DFT results

UCu2P2 [P-3m1] (+2.25% biaxial strain in the (10-10) plane, other dimensions held) was studied in DFT (PBEsol) (remark: doubtful), where its net spin moment equals 0.4 Bohr magnetons per atom. Within r2SCAN meta-GGA, tetragonal Cr8Pt [I4/mmm, No. 139] (on the lattice of V8Pt) is found to have an elastic tensor component C33 of 263.1 GPa, an elastic tensor component C44 of 56.36 GPa, a Poisson's ratio (Hill) of 0.304, a polycrystalline longitudinal sound velocity of 5.307 km s⁻¹, a transverse sound velocity vt of the polycrystalline aggregate of 2.818 km s⁻¹ and an elastic-constant Debye temperature TD of 394.9 K. Within SCAN, rhombohedral BaScB2O6 [R-3, No. 148] (remark: doubtful: it includes the strain energy of another functional's geometry) is found to have a formation enthalpy of -3.0 eV/atom. orthorhombic Fr8HfZrTe8 [Amm2, No. 38] was studied in DFT (PBEsol), where its mean atomic volume equals 51 Å³/atom. Within BEEF-vdW, EuNiSi3 [I4mm] (on the lattice of EuNiGe3) is found to have a DOS within ~0.2 eV of EF of 0.560 states/eV per atom, a spin polarization near the Fermi level of 40.68 % and a largest local magnetic moment (spin contribution) of 6.504 μB. Experimentally, LiH (Fm-3m) has a bulk modulus of 32 GPa (polycrystal, 298 K, 7Li isotope, Voigt average of single-crystal constants, ultrasound). Within DFT (PBEsol), B1 LiH is found to have a compression modulus of 37 GPa. Within PET-MAD-S 1.6 (machine-learned potential), orthorhombic Hf2WSi2Ge [Cmmm, No. 65] is found to have a formation enthalpy of -0.3 eV/atom. Within r2SCAN+D3(BJ), PdV2Te6 [C2/m] is found to have a lattice parameter along the a axis of 13.92 Å, a b-axis lattice constant of 3.662 Å, a length of lattice vector c of 8.887 Å, a theoretical density of 7.325 g/cc, an average nearest-neighbor distance ⟨dNN⟩ of 2.660 Å and a ∠(a, c) of the conventional cell of 102.8 degrees.